Calculated properties

Q: What does r²SCAN give for Cr3 S4 (Fd-3m, cubic)?
A: The shortest Cr–S distance is 2.34 angstrom.

Q: What does r²SCAN give for Au1 Ge1 Sr2 (P4/mmm, tetragonal)?
A: The shortest Sr–Au distance is 3.31 angstrom and the shortest Sr–Ge distance is 3.31 angstrom.

Q: What does r²SCAN give for Pt1 Sb1 Sn1 (P2_1/c, monoclinic)?
A: The shortest Pt–Sb distance is 2.67 angstrom and the shortest Pt–Sn distance is 2.68 angstrom.

Q: What does r²SCAN give for Al3 Ca2 Pt1 (R-3m, rhombohedral)?
A: The shortest Pt–Al distance is 2.75 angstrom and the shortest Ca–Al distance is 3.20 angstrom.

Task: estimate the r²SCAN+rVV10 result for Cl6 Fr2 Na1 Tl1 (Fm-3m, cubic).
Answer: shortest Tl–Cl distance 2.59 angstrom, shortest Na–Cl distance 2.73 angstrom and shortest Fr–Cl distance 3.76 angstrom

Task: estimate the r²SCAN result for Ba1 Ge2 Ir1 (Cmcm, orthorhombic).
Answer: shortest Ir–Ge distance 2.47 angstrom and shortest Ba–Ge distance 3.34 angstrom

Q: What does r²SCAN give for Ga4 Ir2 Ni1 Sr1 (R-3m, rhombohedral)?
A: The shortest Ni–Ga distance is 2.50 angstrom, the shortest Ir–Ga distance is 2.55 angstrom and the shortest Sr–Ga distance is 3.19 angstrom.

Task: estimate the r²SCAN result for YHf5N6 (C2/m).
Answer: shortest Hf–N distance 2.22 angstrom and shortest Y–N distance 2.35 angstrom

Task: estimate the r²SCAN result for Ta3 Zr1 (Cmmm, orthorhombic).
Answer: shortest Ta–Ta bond length 2.81 angstrom and shortest Zr–Zr bond length 2.90 angstrom

Q: What does r²SCAN give for Ta3MnFe2 (Cmmm)?
A: The shortest Ta–Mn distance is 2.63 angstrom and the shortest Ta–Fe distance is 2.64 angstrom.

Task: estimate the r²SCAN result for Ti6IrN (P-1).
Answer: shortest Ti–N distance 2.00 angstrom and shortest Ti–Ir distance 2.49 angstrom

Q: What does r²SCAN give for skutterudite LaPt4Ge12?
A: The shortest Pt–Ge distance is 2.50 angstrom and the shortest La–Ge distance is 3.34 angstrom.

Task: estimate the r²SCAN+U result for Mn1 O13 Te6 (R-3, rhombohedral).
Answer: shortest Te–O distance 1.86 angstrom and shortest Mn–O distance 2.13 angstrom

Task: estimate the r²SCAN result for Au6 Ca1 Ga1 (P4/mmm, tetragonal).
Answer: shortest Au–Au bond length 2.64 angstrom, shortest Au–Ga distance 2.66 angstrom and shortest Ca–Au distance 3.10 angstrom

Q: What does r²SCAN give for Pt2 Sc1 Sr1 (R-3m, rhombohedral)?
A: The shortest Sc–Pt distance is 2.69 angstrom and the shortest Sr–Pt distance is 3.29 angstrom.

Task: estimate the r²SCAN result for TbYO2(O2) (Cm).
Answer: shortest O–O bond length 1.48 angstrom, shortest Tb–O distance 2.25 angstrom and shortest Y–O distance 2.25 angstrom

Q: What does r²SCAN give for YAgSnS4 (Imma)?
A: The shortest Ag–S distance is 2.53 angstrom, the shortest Sn–S distance is 2.56 angstrom and the shortest Y–S distance is 2.72 angstrom.

Q: What does r²SCAN+U give for Ba2FeNbO6 (barium iron niobate) (P-3m1, trigonal)?
A: The shortest Nb–O distance is 1.97 angstrom, the shortest Fe–O distance is 1.98 angstrom and the shortest Ba–O distance is 2.80 angstrom.

Q: What does r²SCAN+rVV10 give for AuIrF6 (P-1)?
A: The shortest Ir–F distance is 1.90 angstrom and the shortest Au–F distance is 2.15 angstrom.

Task: estimate the r²SCAN result for Cu4 Sc3 Zn2 (C2/m, monoclinic).
Answer: shortest Cu–Cu bond length 2.43 angstrom, shortest Cu–Zn distance 2.48 angstrom and shortest Sc–Cu distance 2.66 angstrom

Q: What does r²SCAN+rVV10 give for C20H16N2O8 (P-1)?
A: The shortest H–O distance is 1.01 angstrom, the shortest C–H distance is 1.08 angstrom, the shortest C–O distance is 1.22 angstrom and the shortest C–N distance is 1.34 angstrom.

Task: estimate the r²SCAN result for hcp palladium.
Answer: shortest Pd–Pd bond length 2.75 angstrom

Q: What does r²SCAN+U give for LiMnFeO4 (Imma)?
A: The shortest Mn–O distance is 1.90 angstrom, the shortest Li–O distance is 1.91 angstrom and the shortest Fe–O distance is 2.00 angstrom.

Q: What does r²SCAN+U give for CaFe2O4 (calcium ferrite) (Cmcm, orthorhombic)?
A: The shortest Fe–O distance is 1.92 angstrom and the shortest Ca–O distance is 2.28 angstrom.

Q: What does r²SCAN give for La2 Ni1 Rh4 Sb3 (P-4m2, tetragonal)?
A: The shortest Ni–Rh distance is 2.56 angstrom, the shortest Rh–Sb distance is 2.56 angstrom and the shortest La–Rh distance is 3.34 angstrom.

Q: What does r²SCAN+U give for Nb1 O6 Pu1 (R-3, rhombohedral)?
A: The shortest Nb–O distance is 1.97 angstrom and the shortest Pu–O distance is 1.99 angstrom.

Q: What does r²SCAN give for As4 Hf1 Sr2 Zr1 (P2/m, monoclinic)?
A: The shortest Hf–As distance is 2.75 angstrom, the shortest Zr–As distance is 2.77 angstrom and the shortest Sr–As distance is 3.08 angstrom.

Task: estimate the r²SCAN result for Nb10Ge6C (P-31m).
Answer: shortest Nb–C distance 2.24 angstrom, shortest Nb–Nb bond length 2.65 angstrom and shortest Nb–Ge distance 2.67 angstrom

Task: estimate the r²SCAN result for Ce1 Ir2 P2 (P4/nmm, tetragonal).
Answer: shortest Ir–P distance 2.34 angstrom and shortest Ce–P distance 3.11 angstrom

Q: What does r²SCAN give for Zr6Zn23C (Fm-3m)?
A: The shortest Zr–C distance is 2.32 angstrom and the shortest Zn–Zn bond length is 2.48 angstrom.

Q: What does r²SCAN+rVV10 give for C9H13EuN4O9 (P-1, triclinic)?
A: The shortest O–H distance is 0.96 angstrom, the shortest C–H distance is 1.08 angstrom, the shortest C–O distance is 1.26 angstrom, the shortest N–N bond length is 1.31 angstrom, the shortest C–N distance is 1.34 angstrom and the shortest C–C bond length is 1.39 angstrom.

Q: What does r²SCAN give for Nb3 Ta4 (R-3m, rhombohedral)?
A: The shortest Nb–Nb bond length is 2.81 angstrom and the shortest Ta–Nb distance is 2.83 angstrom.